Calculated properties

Within r2SCAN+rVV10, the Rh(111)/Pca2_1-Hf0.5Zr0.5O2(111)/Rh(111) junction in short circuit (6 cation planes thick, ordered alloy, fcc Rh strained to fit the film, abrupt single-domain model, polarization counted from cubic fluorite, with 1/2 F added for each outermost cation at its top interface, polarized away from the top interface, at the interface that the polarization points toward) (remark: not checked against measurements) is found to have a Hf(film)–Rh(electrode) contacts per unit interface area of 13.3 per nm², a minimum Hf(film)–Rh(electrode) interatomic distance d_min of 2.89 Å and a mean separation of film Hf and electrode Rh atoms in contact across the interface of 3.24 Å.